hydroxylated (101) surface of α-cristobalite SiO2, 4.9 OH nm⁻², all single silanols, reaction O-H* + SiHCl3 → O-SiHCl2* + HCl (first ligand exchange), 1.63 nm² surface cell
functional: transition-state theory on ωB97M-V//r²SCAN+rVV10 with a CCSD(T) cluster correction
remark: r2SCAN+rVV10 missed its lab check on barriers
log10 of the rate of crossing the barrier in s⁻¹ (from the gas at 1 Torr, per free site, 100 °C): -5.7
log10 of the rate of crossing the barrier in s⁻¹ (from the gas at 1 Torr, per free site, 200 °C): -4.4
log10 of the rate of crossing the barrier in s⁻¹ (from the gas at 1 Torr, per free site, 300 °C): -3.5
log10 of the rate of crossing the barrier in s⁻¹ (from the gas at 1 Torr, per free site, 400 °C): -2.9
log10 of the rate constant of crossing the barrier in s⁻¹ (from the adsorbed state, 100 °C): 0.1
log10 of the rate constant of crossing the barrier in s⁻¹ (from the adsorbed state, 200 °C): 2.4

Si(100)-2×1 with each dimer capped by one NH2 and one H and all NH2 aligned along one side of the row, etch step (*Si)2(*SiH)Si(NH2) + H2O(g) → (*Si)2(*SiH)Si(OH) + NH3(g) (H2O replacing NH2), 1.18 nm² surface cell
functional: transition-state theory on RPBE//r²SCAN+rVV10
remark: r2SCAN+rVV10 missed its lab check on barriers
log10 of the rate of crossing the barrier in s⁻¹ (from the gas at 1 Torr, per free site, 25 °C): -14.2
log10 of the rate of crossing the barrier in s⁻¹ (from the gas at 1 Torr, per free site, 250 °C): -7.6
log10 of the rate of crossing the barrier in s⁻¹ (from the gas at 1 Torr, per free site, 600 °C): -4.0
log10 of the rate constant of crossing the barrier in s⁻¹ (from the adsorbed state, 25 °C): -6.4

Cl/Si(001)-(2×1), reaction Si2H6(g) + Cl* → SiH3* + SiH3Cl(g) (exchange with a surface group; the two bonds swap partners) at a surface Ge atom next to Si, 2.36 nm² surface cell
functional: transition-state theory on HSE06-D3(BJ)//r²SCAN+rVV10
remark: not checked against measurements
log10 of the rate of crossing the barrier in s⁻¹ (from the gas at 1 Torr, per free site, 400 °C): -12.7
log10 of the rate of crossing the barrier in s⁻¹ (from the gas at 1 Torr, per free site, 600 °C): -9.4
log10 of the rate of crossing the barrier in s⁻¹ (from the gas at 1 Torr, per free site, 800 °C): -7.3
log10 of the rate of crossing the barrier in s⁻¹ (from the gas at 1 Torr, per free site, 1000 °C): -5.9
log10 of the rate constant of crossing the barrier in s⁻¹ (from the adsorbed state, 400 °C): -4.9
log10 of the rate constant of crossing the barrier in s⁻¹ (from the adsorbed state, 600 °C): -1.3